Computed values

Q: What does r²SCAN+rVV10 give for AlMe3 adsorbed on Si(100)-(2×1), with one Br on each dimer atom (coverage 0.85 per nm², reacted: split into AlC2H6Br (with Br from the surface, unbound) and CH3 (on Si), 1 Al-C bond opened) (remark: not checked against measurements; counts from the monomer, though the vapour can be largely dimers; other products may be lower)?
A: The reactive adsorption energy from the gas (negative if exothermic) is -1.48 eV.